Calculated properties

tetragonal Zr2Sb [I4/mmm, no. 139] / r²SCAN / volume: 22.7 Å³ per atom
hexagonal MgHgO2 [P63/mmc, no. 194] / r2SCAN+rVV10 / density: 8.12 g/cm³ / energy above competing phases: 1 meV/atom / cohesive energy: 3.80 eV/atom
CsAlSe2 [C2/c] / r²SCAN / electronic permittivity: 3.63 / lowest optical vibration at Γ: 31 cm⁻¹ / highest vibration at Γ, with the longitudinal shift: 441 cm⁻¹
BAs grown in a hydrogen ambient (10^−3 bar, 900 °C, anion share 0.5) with Be at a doping level of 10^19.4 cm⁻³ and given a post-growth anneal at 575 °C / r2SCAN / log10 of the holes per cm³: 19.40 / supersaturation: -0.0596 eV
As-doped Al4Ga32N36 / HSE06 multiphonon capture (equal parabolas, linear coupling) plus radiative capture / log10 of the hole capture coefficient: -6.80 cm³/s
wurtzite beryllium telluride / r²SCAN / calculated band gap: 2.57 eV; vs experimental value: BeTe (zinc blende, F-43m): band gap = 2.8 eV (300 K, indirect, optical reflection)
orthorhombic scandium oxybromide (ScOBr) [Pmmn, no. 59], (001)-oriented surface / HSE06, with the vacuum from r2SCAN+rVV10 / ionisation energy by HSE06 at the most stable face: 8.05 eV / electron affinity by HSE06: 3.18 eV
Pt3In/Re/Pd(111) at +0.5% strain, 150 °C / RPBE harmonic vibrations / M-CO stretch of atop CO: 451 cm⁻¹ / C-O stretch of atop CO: 2044 cm⁻¹
LiLaTi2O6 [Cmcm] / r²SCAN / density: 4.91 g/cm³ / energy above competing phases: 31 meV/atom / cohesive energy: 6.53 eV/atom
trigonal Mn2TeI2 [P-3m1, no. 164] / r2SCAN+rVV10 / volume: 35.4 Å³ per atom
orthorhombic PdAgAu [Imm2, no. 44], (110)-oriented surface / r²SCAN / work function: 4.95 eV
triclinic Ge2OS [P-1, no. 2] / vdW-DF3-opt2 / magnetic moment: 0.00 μB per atom